{"compound": "Ga5CoHf", "space_group": "No. 123", "system": "biaxially strained by +0.5% in the (001) plane", "method": "MACE-MPA-0 (machine-learned potential)", "strain energy [meV per atom]": 0.437, "half-trace of the in-plane stress tensor (compression negative) [GPa]": 0.865}
{"compound": "Ge3Si", "space_group": "P3m1", "system": "+1.5% biaxial strain in the (0001) plane, other dimensions held", "method": "rSCAN", "strain energy [meV per atom]": 6.154, "half-trace of the in-plane stress tensor (compression negative) [GPa]": 2.895}
{"compound": "Al2O3", "space_group": "No. 148", "system": "biaxially strained by -1.5% in the (0001) plane", "method": "SevenNet-0 (machine-learned potential)", "strain energy [meV per atom]": 6.994, "half-trace of the in-plane stress tensor (compression negative) [GPa]": -8.338}
{"compound": "Cu8Ag2TaY", "space_group": "No. 160", "system": "(0001) biaxial strain, ε∥ = +2%, ε⊥ = 0", "method": "SevenNet-l3i5 (machine-learned potential)", "strain energy [meV per atom]": 9.948, "half-trace of the in-plane stress tensor (compression negative) [GPa]": 5.287}